With DFT-r2SCAN, we obtain for Hf3Cu4Ge4 in Immm, orthorhombic an unscreened Drude plasma frequency ħω_p of 3.66 eV, a minimum principal-axis bare plasma energy ħω_p,min of 3.26 eV, an energy of the lowest plasmon mode of 17.47 eV, a fraction of incident sunlight absorbed by an opaque specimen of 48 %, a visible light transmission (VLT) through a 10 nm film of 22 % and a spectral extent of optical hyperbolicity of 0.00 eV.
With r2SCAN+rVV10, we obtain for BaCaInN in Cmcm, orthorhombic an unscreened Drude plasma frequency ħω_p of 2.30 eV, a minimum principal-axis bare plasma energy ħω_p,min of 0.40 eV, an energy of the lowest plasmon mode of 4.72 eV, a spectral width of the transmission window above the plasmon of 0.00 eV, a fraction of incident sunlight absorbed by an opaque specimen of 59 % and a visible light transmission (VLT) through a 10 nm film of 32 %.
Calculations on iron diselenide in Cmce, orthorhombic with DFT-HSE06 yield a calculated band gap Eg of 0.00 eV. In experiments on FeSe2 (Pnnm), the band gap is 0.9 eV.
With DFT-r2SCAN, we obtain for La2MgRh2 in P4/mbm, tetragonal an intensity reflection coefficient at 450 nm of 56 %, an intensity reflection coefficient at 550 nm of 57 %, an intensity reflection coefficient at 633 nm of 56 % and an intensity reflection coefficient at 650 nm of 57 %.
Calculations on K2Zn6O7 in P42/mnm with DFT-r2SCAN yield a r2SCAN band gap without spin-orbit coupling of 1.40 eV.
Calculations on CoZnGa in Pmmm with DFT-r2SCAN yield a real part of the dielectric constant at a wavelength of 633 nm of -1.8 and an imaginary part of the dielectric constant at a wavelength of 633 nm of 13.
Calculations on Fe3Co3Si2 in R3m, rhombohedral with DFT-r2SCAN yield a spectral extent of optical hyperbolicity of 0.00 eV and an average imaginary part of the interband relative permittivity (800–2500 nm) of 7.3.
Calculations on K3AgSe4 in Immm, orthorhombic with r2SCAN+rVV10 yield a formation energy per atom of -0.81 eV atom⁻¹.
Calculations on Sr3RhO6 in R-3 with DFT-r2SCAN yield a mean Bader effective charge QB of Sr of 1.61 e, a mean Bader effective charge QB of Rh of 2.01 e and a mean Bader effective charge QB of O of -1.14 e.
With r2SCAN+rVV10, we obtain for NaBaScCl6 in P-31c, trigonal a formation energy per atom of -2.57 eV atom⁻¹.
With r2SCAN+rVV10, we obtain for C9H4MnN2O4 in P2_1/c, monoclinic an in-plane electron mass of 7.0 m_e, an electron effective mass for density of states calculations of 8.2 m_e, a Nc at 300 K of 5.9e+20 cm⁻³, a splitting between the lowest CB and the next like-spin CB of 0.00 eV, a mdh* of 25 m_e and a Nv at 300 K of 3.1e+21 cm⁻³.
With DFT-r2SCAN, we obtain for LaRuH5 in P21/m an ε2^inter(3 eV) of 6.1 and an ε2^inter(5 eV) of 6.8.